Computed values

According to r2SCAN+rVV10, CuMg2O2Cl2 in I4/mmm has a largest local moment of 0.50 μB, a μ_0M_s of 0.00 T and a min(E_non-FM) − EFM of -89 meV per magnetic atom.